compound & symmetry & case & functional & remark & lowest slope of migration energy vs. tensile biaxial strain in the (001) plane among hop orientations [meV/%] & maximum ∂E_m/∂ε_biax over orientations, (001) plane, tensile strain positive [meV/%] & smallest signed change in migration barrier per unit tensile strain over all orientations, uniaxial stress along [110] [meV/%] & highest change in migration barrier per unit tensile strain over all orientations, uniaxial stress along [110] [meV/%] \\
\hline
cubic O3Y2 & Ia-3, No. 206 & interstitial W (W_i) diffusion, path: the lowest for long-range travel, charge +2 & GGA-PBEsol & the supercell may bias an open shell's anisotropy; not checked against measurements & -130 & 29 & -117 & 86 \\